First-principles data

Au₄Mn₂Pd₃ in C2/m; AM05 (remark: not the ground state); electronic density of states near the Fermi level (within about 0.4 eV) 0.454 states/eV per atom; spin polarization near the Fermi level -27.39 %; largest atomic spin magnetic moment 3.927 Bohr magnetons